Crystal	Space group	Case	Functional	Remark	Result
Sc₄In₂O₉	P3̄c1, #165	point defect V_O, Wyckoff 6f, x = 0.31, y = 0, z = 0.25	r2SCAN with HSE06 band edges	-	(2+/1+) level relative to the valence band maximum 3.07 eV; (2+/1+) level's depth below the conduction band minimum 2.35 eV; (1+/0) level relative to the valence band maximum 3.36 eV; donor ionization energy (1+/0) 2.06 eV; acceptor ionization energy (0/1−) 4.97 eV; (0/1−) level's depth below the conduction band minimum 0.46 eV
Bi2O2Se	C2/c	Se on Bi's site	DFT-HSE06	-	(1+/1−) level relative to the valence band maximum 1.12 eV; (1+/1−) level's depth below the conduction band minimum 0.49 eV
chalcopyrite GaAlAs2	I-42d	interstitial H	DFT-HSE06	-	(1+/1−) level relative to the valence band maximum 0.90 eV; (1+/1−) level's depth below the conduction band minimum 1.18 eV
BN	F-43m	C on B's site next to a vacancy of N	PBE0	C_B–v_N can rearrange into a lower defect	(2+/1+) level relative to the valence band maximum 2.93 eV; (1+/0) level relative to the valence band maximum 4.14 eV